Computed values

NiN₂Se₂ (space group #12) | r2SCAN + spin-orbit coupling (remark: The undoped crystal's own electrons and holes change the coefficient by 10 μV/K or more up to 10²⁰ per cm³ at 300 K, up to 10²⁰ at 600 K and up to 10²⁰ at 900 K, and the second set's often at heavier doping and lower temperature too. Those values, of which some even have their sign reversed, hang on the gap, and on giving electrons and holes the same relaxation time. r2SCAN usually makes a gap too narrow. HSE06 gives these bands a gap of 0.30 eV) | thermopower of the undoped material at 300 K assuming DOS-proportional scattering: 127 μV K⁻¹ | thermopower of the undoped material at 600 K assuming DOS-proportional scattering: 88 μV K⁻¹ | thermopower of the undoped material at 900 K assuming DOS-proportional scattering: 59 μV K⁻¹
ScSb3Te6 (space group R-3m) | HSE06 + spin-orbit coupling | thermopower of the undoped material at 600 K assuming DOS-proportional scattering: -236 μV K⁻¹ | thermopower of the undoped material at 900 K assuming DOS-proportional scattering: -216 μV K⁻¹
AsTeSe₃ (space group #11) | r2SCAN + spin-orbit coupling (remark: The undoped crystal's own electrons and holes change the coefficient by 10 μV/K or more up to 10²¹ per cm³ at 300 K, up to 10²¹ at 600 K and up to 10²¹ at 900 K, and the second set's often at heavier doping and lower temperature too. Those values, of which some even have their sign reversed, hang on the overlap, and on giving electrons and holes the same relaxation time. r2SCAN can close a real gap. HSE06 gives these bands no gap) | thermopower of the undoped material at 300 K assuming DOS-proportional scattering: 2 μV K⁻¹ | thermopower of the undoped material at 600 K assuming DOS-proportional scattering: 9 μV K⁻¹ | thermopower of the undoped material at 900 K assuming DOS-proportional scattering: 11 μV K⁻¹
HgGaSbTe (space group R3m) | r2SCAN + spin-orbit coupling (remark: The undoped crystal's own electrons and holes change the coefficient by 10 μV/K or more up to 10¹⁸ per cm³ at 300 K, up to 10¹⁹ at 600 K and up to 10²⁰ at 900 K, and the second set's often at heavier doping and lower temperature too. Those values, of which some even have their sign reversed, hang on the gap, and on giving electrons and holes the same relaxation time. r2SCAN can close a real gap. HSE06 gives these bands a gap of 0.01 eV) | thermopower of the undoped material at 300 K assuming DOS-proportional scattering: -91 μV K⁻¹ | thermopower of the undoped material at 600 K assuming DOS-proportional scattering: -82 μV K⁻¹ | thermopower of the undoped material at 900 K assuming DOS-proportional scattering: -68 μV K⁻¹
Rh₂MoO₆ (space group #136) | HSE06 + spin-orbit coupling | thermopower of the undoped material at 600 K assuming DOS-proportional scattering: -524 μV K⁻¹ | thermopower of the undoped material at 900 K assuming DOS-proportional scattering: -350 μV K⁻¹
As₂SeS₂ (space group #14) | r2SCAN + spin-orbit coupling (remark: The undoped crystal's own electrons and holes change the coefficient by 10 μV/K or more up to 10¹⁸ per cm³ at 900 K, and the second set's often at heavier doping and lower temperature too. Those values hang on the gap, and on giving electrons and holes the same relaxation time. r2SCAN usually makes a gap too narrow. HSE06 gives these bands a gap of 1.80 eV) | thermopower of the undoped material at 600 K assuming DOS-proportional scattering: -824 μV K⁻¹ | thermopower of the undoped material at 900 K assuming DOS-proportional scattering: -626 μV K⁻¹
YSiTe₃ (space group #162) | r2SCAN + spin-orbit coupling (remark: The undoped crystal's own electrons and holes change the coefficient by 10 μV/K or more up to 10¹⁸ per cm³ at 900 K, and the second set's often at heavier doping and lower temperature too. Those values hang on the gap, and on giving electrons and holes the same relaxation time. r2SCAN usually makes a gap too narrow. HSE06 gives these bands a gap of 1.21 eV) | thermopower of the undoped material at 600 K assuming DOS-proportional scattering: -164 μV K⁻¹ | thermopower of the undoped material at 900 K assuming DOS-proportional scattering: -166 μV K⁻¹
Sr₂WN₃ (space group #2) | r2SCAN + spin-orbit coupling (remark: The undoped crystal's own electrons and holes change the coefficient by 10 μV/K or more up to 10¹⁹ per cm³ at 900 K, and the second set's often at heavier doping and lower temperature too. Those values, of which some even have their sign reversed, hang on the gap, and on giving electrons and holes the same relaxation time. r2SCAN usually makes a gap too narrow. HSE06 gives these bands a gap of 1.71 eV) | thermopower of the undoped material at 600 K assuming DOS-proportional scattering: -983 μV K⁻¹ | thermopower of the undoped material at 900 K assuming DOS-proportional scattering: -667 μV K⁻¹